Calculated properties

- tetragonal InBi (indium monobismuthide) [P4/nmm], (100) surface plane, 7.3 Å film: PBEsol (remark: doubtful) N(E) within ~0.2 eV of E_F 0.507 states/eV per atom
- wurtzite zinc monosulfide(11-20) surface [P63mc], 7.6 Å film: PBEsol ionization energy 6.20 eV [lab value: ZnS (phase not stated): ionisation energy 7.5 eV]
- hexagonal Ni17 Th2 [P63/mmc], Ni_Th^{0} (18-fold site), 38-atom cell: r2SCAN average outward displacement of the defect's nearest neighbors -0.035 Å, maximum atomic displacement in the host lattice 0.080 Å
- monoclinic Ge2 Sn1 Te3(010) surface [Cm], 8.5 Å film: PBE electron affinity 3.96 eV